monoclinic RaLaF5 (space group C2/c) | r²SCAN | average net Bader charge per Ra atom 1.78 e | average net Bader charge per La atom 2.37 e | average net Bader charge per F atom -0.83 e
C24H30F8N2O6 (space group P-1) | r2SCAN+rVV10 | electron m* at 24° relative to [011] 3.1 m_e | electron effective mass at 10° from the a axis 4.0 m_e | electron m* at 10° relative to [01−1] 21 m_e
tetragonal RhPd2Cu5 (space group I4/mmm) | r²SCAN | real dielectric function ε_1(633 nm) -10 | dielectric loss factor ε″ at 633 nm wavelength 22
trigonal K3CaCd2F9 (space group P-3m1) | HSE | calculated lowest direct bandgap 6.20 eV | calculated E_g (with SOC) 6.19 eV
monoclinic Ca2LaPaBi4 (space group P2/m) | r2SCAN+rVV10 shifted to the HSE06 gap | calculated absorption onset relative to the band gap 0.03 eV | lowest photon energy with direct absorption coefficient α_dir ≥ 10 μm⁻¹ 1.03 eV | direct optical absorption coefficient α at λ = 589 nm 42 per μm | ideal PCE at 0.5 μm absorber thickness (direct transitions only) 11.1 %
monoclinic SrFe2F6 (space group C2/m) | r2SCAN+U | opposite-spin valence band edge below the VBM 1.80 eV | absolute difference between majority- and minority-spin CBM energies 0.38 eV
orthorhombic Ti4CuGa (space group Cmmm) | r²SCAN | bare conduction-electron plasma energy E_p 3.12 eV | smallest principal Drude plasma energy ħω_p 2.99 eV | position of the lowest plasmon resonance 16.39 eV | plasmonic quality factor −ε_1/ε_2 at 633 nm 0.01 | solar absorptance at zero transmittance 45 % | daylight transmittance of a 10 nm film 20 %
Rb2Ce2ZrSe6 (space group C2/m) | r2SCAN+rVV10 | rubidium electric field gradient (V_zz) -4.16 ×10²¹ V/m² | (V_xx − V_yy)/V_zz at the Rb site 0.21 | abs(C_Q) for Rb 13.4 MHz | max. NQR freq. (Rb) 6.77 MHz | zirconium electric field gradient (V_zz) -0.78 ×10²¹ V/m² | (V_xx − V_yy)/V_zz at the Zr site 0.79
MgPtAuIn (space group P4mm) | r²SCAN | V/N 17.6 Å^3/atom
tetragonal Na2CdSiO4 (space group I-4) | r²SCAN | E above hull 23 meV/atom | cohesive energy of the solid 4.61 eV atom⁻¹ | density 3.80 g cm⁻³
Rb3AgS2 (space group R-3c) | r2SCAN + spin-orbit coupling | energy separation of the spin-split valence bands 0.00 meV | VB spin-splitting coefficient α 0.00 eV Å | conduction-electron spin splitting 0.00 meV | linear spin-splitting coefficient of the conduction band 0.00 eV Å
tetragonal Sc2TiSnN (space group P4/mmm) | r²SCAN | lightness (L*) 71 | redness (a*) 1 | CIE b* 5 | C* value in CIELAB color space 5
monoclinic Tl4NpTe4 (space group C2/m) | r2SCAN+rVV10 | VB1–VB2 splitting in the spin channel of the VBM 0.13 eV
SrWN3 (space group C2/m) | HSE | calculated energy band gap 2.18 eV
orthorhombic CaPdAg2 (space group Cmcm) | r²SCAN | ΔE_f -0.35 eV atom⁻¹
triclinic AuSe4S2Cl2 (space group P-1) | HSE | maximum absolute site-projected moment within Au spheres 0.36 Bohr magnetons | maximum absolute site-projected moment within Cl spheres 0.11 Bohr magnetons